According to PET-MAD-S 1.6 (machine-learned potential), PbGe2F6 (space group C2/m) has a volume of 17.1 A^3/atom.